[r2SCAN+rVV10] HfO₂ (T phase, P42/nmc symmetry), epitaxially strained to the (111) plane of the polar phase at -3% biaxial strain, in its own lowest-energy orientation (remark: not checked against measurements; the tetragonal cell is distorted, and is tetragonal only on average): smallest pseudocubic lattice constant = 5.110 Å, intermediate edge length of the pseudocubic cell = 5.127 Å, long-axis lattice parameter of the pseudocubic cell = 5.363 Å
[transition-state theory on r2SCAN+rVV10] TiN(111), with a full layer of O in the places of the next N, and H on one O in three, carrying the product of O-H* + RuO4 → O* and (RuO4·H)*, reaction RuO3(OH)* + H2 → RuHO2(OH)2*, surface cell area 0.93 nm², p = 10 Pa (remark: not checked against measurements; a structure isn't fully relaxed; includes a rearrangement of the surface; the adsorbed molecule has a nearly broken bond; the reference surface relaxed to a lower form): Arrhenius E_a of the reaction from the adsorbed state at 250 °C = 1.07 eV, log10 of the frequency factor for reaction of the adsorbed molecule in s⁻¹ at 250 °C = 13.3, log10 of the surface reaction rate constant relative to the adsorbed state, k in s⁻¹, T = 250 °C = 3.0, base-10 logarithm of the per-site forward rate in s⁻¹ at 250 °C, assuming no reverse reaction = 2.0
[DFT (r2SCAN)] low-density a-InGaZnO₄ (ρ = 5.53 g/cm³), Zn atom (bonded to 4 O; 2.48 Å from the defect) at interstitial H (charge +1; as a hydroxyl; nearest metals Zn at 2.4 Å, Zn at 2.5 Å, Zn at 2.7 Å, In at 3.1 Å and Ga at 3.4 Å) (remark: not checked against measurements; a learned potential made the glass; includes a lasting rearrangement of the glass; without the cell's charged background, about 0.2 eV higher per unit of positive charge; with the core hole its sign may differ): Zn 1s binding energy shift without final-state effects, relative to the Zn average in the defect-free film = 0.19 eV, change in the atom's initial-state Zn 1s binding energy on introducing the defect = -0.04 eV
[DFT (LDA)] wurtzite-structure ZnO with 66.7% of its cation sites occupied by Mg, film orientation (0001), -3% biaxial strain, single quasi-random Mg₃₂Zn₁₆O₄₈ supercell, mono-domain (remark: not checked against measurements): elastic modulus C11 = 221 GPa, elastic modulus C12 = 133 GPa, elastic modulus C13 = 112 GPa, elastic modulus C33 = 244 GPa, elastic modulus C44 = 37 GPa
[B3LYP-D4/C-PCM] Si(NH₂)₂F-N(SiH₃)₂ cluster model of silicon nitride at the third transition state of Si–N cleavage by H₃PO₄(aq), 3 further explicit waters, etchant at 1 mol/L, associative path; at this point: Si-O forms: length of the Si–N bond to the leaving group = 1.727 Å, magnitude of the imaginary vibrational frequency = 64 1/cm, d(Si–O) of the forming bond = 3.141 Å, entering group–reaction centre–leaving group angle = 169 deg
[RPBE//rev-vdW-DF2] reaction Ru(C2H5)Cp(CO)2* → Ru(cyclo[CCHCHCHCH])(C2H5)(CO)2* + H* on Ru(0001) precovered with 1.9 (Cp) per nm², lateral cell area: 1.59 nm² (remark: the reactant is unbound in this method, so this means little): forward activation barrier from the adsorbed reactant = 0.57 eV
[PBE0-D3(BJ)//ωB97X-D3(BJ)] gas-phase reaction Hf(CH3O)3Cp + Si(OH)(CH3)(OSiH3)2 → Hf(OSi(CH3)(OSiH3)2)(CH3O)3 + CpH, second reactant: a molecular model of a silanol beside a methyl; surface modeled: a low-k organosilicate (remark: not checked against measurements; another of the model's groups binds in the highest saddle, which may lie too low): ΔH‡(298 K) relative to separated reactants on the singlet surface = 14.8 kJ mol⁻¹
[HSE06-D3(BJ)//r2SCAN+rVV10 with a CCSD(T) cluster correction] α-quartz SiO₂(0001) with a silanol number of 9.7 OH/nm² (all geminal), etch step (*O)2SiF(OH) + HCl(g) → (*O)2SiClF + H2O(g) (HCl replacing OH), 1.44 nm² slab model (remark: r2SCAN+rVV10 missed its lab check on barriers): ΔE‡ relative to the adsorbed reactants = 1.26 eV, barrier height relative to the separated reactants = 1.02 eV, energy barrier for the back reaction from the adsorbed product complex = 0.83 eV, overall reaction barrier, taken as the greatest climb from any state to a later one on the energy profile including desorption = 1.26 eV
[CCSD(T)//ωB97X-D3(BJ)] dissociative ionization of gaseous WOF₂ into WF₂ + O⁺ + 2 e⁻ by electron impact (remark: not checked against measurements; a ground state's spin is unsure): thermochemical reaction threshold ΔE(0 K) = 21.02 eV
[HISS] missing O atom with N added, near the boundary of amorphous Al₂O₃ on amorphous InGaZnO₄, 2.4 Å deep in a-InGaZnO₄, measured from interface 1 (remark: one site in one model; not checked against measurements): binding energy of N relative to a free N atom (positive if bound), charge state 0 before and after binding = 4.10 eV, binding energy E_b referenced to an isolated N atom, positive for a bound state, for the Fermi level at the conduction band minimum of amorphous InGaZnO₄ = 5.32 eV
[HSE06 (relaxed in HSE06)] interstitial H in amorphous In-Ga-Zn oxide (In:Ga:Zn = 1:1:2) (remark: a learned potential made the glass; not checked against measurements; the RPA puts such levels lower in energy; some of its traps are shallow in r2SCAN, and may ionise in a larger cell): sample-to-sample standard deviation of the ε(+1/-1) charge transition level, each charge state at its most stable site = 0.20 eV
[HISS] beta-silicon nitride, interstitial iridium, spin-polarized, total moment 2 μB at charge state +1 and 1 μB at charge state 0 (remark: such barriers missed their lab check, and real ones can be far lower): Marcus barrier for hole capture in charge state 0 = 1.08 eV
[PBE0-D3(BJ)/SMD//B3LYP-D4] the aqueous cleavage of the Zr-O bond of Zr(OH)2F-OZr(OH)3 (a cluster model of ZrO2) by F⁻, 3 further explicit waters, etchant at 1 mol/L, a path on which the metal first binds the new group (remark: this method missed its lab check; includes the metal's uptake of water; the metal may hold too few waters; forms with a further bridge, which can be much lower, were left out): reactant-complex free energy at 25 °C, referenced to the free reactants = -29.2 kJ mol⁻¹, relative Gibbs energy of TS1 (Zr-F bond forming and H transfer, 25 °C, separated reactants taken as zero) = -2.2 kJ mol⁻¹, Gibbs free energy of the intermediate (bond intact, new non-water ligand on the metal) relative to the separated reactants at 25 °C = -85.3 kJ mol⁻¹, ΔG‡(TS2) with respect to the separated reactants for Zr–O bond scission at 25 °C = -34.5 kJ mol⁻¹, product-complex free energy at 25 °C, referenced to the free reactants = -47.0 kJ mol⁻¹
[r2SCAN ΔSCF on HSE06 geometries] Al₂O₃/Al₀.₂₅Ga₀.₇₅N(0001) interface, Al atom (bonded to 3 O at 1.73 to 1.79 Å; 1.9 Å from the defect's centre; 4.6 Å into the amorphous Al2O3 from the interface at the Ga face (0001) of Al0.25Ga0.75N) at an O vacancy (charge +1; spin moment 1 μB; 4.8 Å into the amorphous Al2O3 from the interface at the Ga face (0001) of Al0.25Ga0.75N) in a stack (remark: atoms' shifts narrowly missed their lab check; one small model of the interface; the glass has partly ordered; the mean of any spin-split line; atoms move off their sites; the frozen core made Al's shifts 12% off in test molecules; includes this model's interface dipole): Al 2p BE shift (reference: mean line position inside defect-free Al₀.₂₅Ga₀.₇₅N) = 1.31 eV
[DFT (LDA)] MoSSe/MoSSe bilayer (AbA BcB, bottom layer S-Mo-Se, top layer Se-Mo-S, both read upward), sites labeled bottom to top, uppercase for anions, carriers induced equally by top and bottom gates, Fermi-Dirac occupations at 300 K, frozen geometry (remark: not checked against measurements; rough if the carriers fill a light pocket): Fermi level measured upward from the valence band edge for a 2D hole concentration of 3×10¹³ cm⁻² = -43 meV, Fermi level measured upward from the valence band edge for a 2D hole concentration of 1×10¹³ cm⁻² = 6 meV, Fermi level measured upward from the valence band edge for a 2D hole concentration of 0.3×10¹³ cm⁻² = 43 meV, Fermi level position with respect to the CBM for 0.3×10¹³ electrons/cm² = -70 meV, Fermi level position with respect to the CBM for 1×10¹³ electrons/cm² = -36 meV, Fermi level position with respect to the CBM for 3×10¹³ electrons/cm² = -2 meV
[ωB97X-D3(BJ)] ZrCl₄ + H₂O₂ → Zr(OOH)Cl₃ + HCl protolysis transition state in the gas phase, singlet pathway: magnitude of the imaginary vibrational frequency = 455 1/cm, overall charge on the first reactant's atoms by Hirshfeld (stockholder) partitioning = -0.07 e
[HSE06 (relaxed in HSE06)] one added water molecule (whole or as two hydroxyls) in amorphous Ga-Zn oxide (Ga:Zn = 1:5), at a site beside a void where it rests at charge 0 as two hydroxyls, with O bonded to Zn at 2.01 Å, Zn at 2.05 Å, Zn at 2.09 Å, and O bonded to Ga at 1.94 Å, Zn at 2.07 Å, Zn at 2.12 Å (remark: a learned potential made the glass; not checked against measurements, and a related check on crystals missed; one site in one model; includes a lasting rearrangement of the glass): energy of two hydroxyls relative to the intact molecule = -0.38 eV
[rev-vdW-DF2//r2SCAN+rVV10] Si(100)-(2×1), with one Cl on each dimer atom, reaction B2H6 → B2H5* + H* (opening one of the surface's Si-Si bonds), 1.18 nm² cell (remark: not checked against measurements): energy of the adsorbed products relative to the separated reactants = 0.87 eV
[scalar-relativistic r2SCAN] pair of neutral Co and La atoms in vacuum, best candidate found for the electronic ground state: energy spacing of the two most stable electronic configurations identified at an interatomic distance of 1.1 Å = 0.98 eV, energy spacing of the two most stable electronic configurations identified at an interatomic distance of 1.2 Å = 0.75 eV, energy spacing of the two most stable electronic configurations identified at an interatomic distance of 1.3 Å = 0.62 eV, energy spacing of the two most stable electronic configurations identified at an interatomic distance of 1.4 Å = 0.59 eV, energy spacing of the two most stable electronic configurations identified at an interatomic distance of 1.5 Å = 0.60 eV, energy spacing of the two most stable electronic configurations identified at an interatomic distance of 1.6 Å = 0.61 eV
[RPBE//r2SCAN+rVV10] (001) CuCl₂ surface, reaction Cu* + 2 Cl* + 2 HBr(g) → Cu vacancy + CuBr2(g) + 2 HCl(g) at a top Cu atom (originally bonded to 4 Cl), A = 1.67 nm² per surface cell (remark: r2SCAN+rVV10 missed its lab check on which materials etch; a lower magnetic state may exist; its electronic state is in doubt): total reaction energy per atom removed = 0.80 eV
[optB88-vdW//rev-vdW-DF2] CH₃ overlayer on IrAl(110) with both Al and Ir exposed, lateral cell area: 1.02 nm² (remark: not checked against measurements): mean adsorption energy (per adsorbate, negative for favorable adsorption) at a surface density of 1.0 nm⁻² = -1.99 eV, mean adsorption energy (per adsorbate, negative for favorable adsorption) at a surface density of 3.9 nm⁻² = -2.03 eV, mean adsorption energy (per adsorbate, negative for favorable adsorption) at a surface density of 5.9 nm⁻² = -2.03 eV, mean adsorption energy (per adsorbate, negative for favorable adsorption) at a surface density of 6.8 nm⁻² = -2.02 eV, mean adsorption energy (per adsorbate, negative for favorable adsorption) at a surface density of 7.8 nm⁻² = -2.00 eV, mean adsorption energy (per adsorbate, negative for favorable adsorption) at a surface density of 8.8 nm⁻² = -1.87 eV
[RPBE + Boltzmann transport with electron-phonon scattering] CsCl-type MgRh (Pm-3m) (remark: the same calculation in r2SCAN missed its lab check on Hall coefficients for a constant mean free path): ordinary R_H (295 K, B → 0) = 1.12 ×10⁻¹⁰ m³/C, lattice-scattering-limited Hall mobility at 295 K = 22 cm²/(V s)
[hybrid DFT (HSE06)] rhombohedral molybdenum disulfide, interstitial sodium, chemical potentials referenced to the elemental phases (remark: a lower state may be missing; not checked against measurements): formation energy ΔE_f with the Fermi level at the center of the bandgap = -0.26 eV, most stable charge state with the Fermi level at midgap = 1 e, energy of formation for net charge +1 with the electron chemical potential at the VBM = -0.93 eV
[rev-vdW-DF2] the reaction WOI4* → WOI3* + I* on W(110) (remark: a reactant or product has no intact minimum): transition-state W–I bond length for the bond being broken = 3.22 Å, ν‡ (magnitude of the imaginary frequency, fixed slab) = 40 1/cm, q_Bader(ads) at the TS = -1.46 e